Calculations on a free-standing (110) film of 6 cation layers cut from anatase (I41/amd) TiO2 (bare) with LDA on r²SCAN+rVV10 geometries (remark: not checked against measurements; these methods wrongly put other TiO2 phases below rutile) yield a formation energy from the bulk rutile polymorph (P42/mnm) of 689.3 meV per cation and an energy of the parent bulk crystal relative to bulk rutile (P42/mnm) of -35.8 meV per cation.